Ga2 N5 Sc3 (#139) was studied in OFR2, where its mean atomic volume equals 10.7 Å^3/atom. Ca1 Mn1 Sb2 (#129) was studied in PET-OMat-S (machine-learned potential), where its mean atomic volume equals 25.1 Å^3/atom.